Simulation summary

Q: What does LAK on r2SCAN geometries give for a Zn atom (bonded to 4 O; 3.56 Å from the defect) at an O vacancy (charge +2; the missing O was bonded to 1 In, 1 Ga and 1 Zn; nearest metals In at 2.6 Å, Zn at 2.7 Å, Zn at 2.8 Å, Ga at 2.9 Å and In at 3.1 Å) in amorphous InGaZnO4 (cooled at 270 K/ps) (remark: such values missed their lab check; a learned potential made the glass; includes a lasting rearrangement of the glass)?
A: The nuclear quadrupole coupling constant C_Q of ⁶⁷Zn is -20.0 MHz.

Task: estimate the r2SCAN with spin–orbit coupling result for fcc La (Fm-3m, No. 225) (r2SCAN structure) (remark: the structure isn't fully relaxed; the lattice has imaginary phonons at 295 K in one or more functionals).
Answer: ρ₀λ product (constant mean free path approximation) 8.14 ×10⁻¹⁶ Ω m²

Task: estimate the r2SCAN+rVV10 result for the reaction La(C2H5)* + F* + C2H6(g) → La(C2H5)2* + HF(g) at a top La atom (originally bonded to 9 F) on LaF3 (0001) (1.33 nm² cell) (remark: not checked against measurements; a state may be metastable).
Answer: reaction energy of ligand uptake 3.10 eV

Task: estimate the RPBE on r2SCAN+rVV10 geometries result for a shorted FeCAP made of (111)-oriented Pca21 HfO2 and (0001)-oriented, molybdenum-terminated MoN electrodes (6 cation planes thick, NiAs-type MoN strained to fit the film, abrupt single-domain model, polarization counted from cubic fluorite) (remark: the same calculation in r2SCAN+rVV10 missed its lab check; the electrode is strained by up to 5.9%; includes any change in the interface's bonding).
Answer: Φ_n(P away from electrode) − Φ_n(P toward electrode) 0.10 eV